Simulation summary

At the DFT (LDA) level, Tl_i^{0} in thallium chromium osmium oxide (TlCrOsO6) [P312] (relative to the pure elements, supercell of 27 atoms) (remark: doubtful: it includes the strain energy of another functional's geometry) shows a formation energy of -0.40 eV.